Computed values

[DD-PBE0 on HSE06 geometries] monoclinic ZrO2 (P21/c), C on O's site next to Cl on O's site, charge 0, spin 1/2, on the O site with 4 Zr at a mean 2.21 Å and the O site with 3 Zr at a mean 2.09 Å, about C1 symmetry, nucleus: Zr with 6 O at 2.07 to 2.36 Å and 1 C at 2.21 Å, 2.21 Å from the atom with the most spin (remark: this charge is never the stable one; the isotropic part lacks core polarization): b(⁹¹Zr) (axial hf coupling, A∥ = a + 2b) = -17.8 MHz